Rb2Ag2SeTe (P-6m2) was studied in PET-OMAD-S (machine-learned potential), where its bulk modulus K equals 28 GPa.

Within r2SCAN, vanadium pentoxide (P-1) (at 12 GPa) is found to have an ω_max(Γ) of the simulation cell of 996.3 cm-1.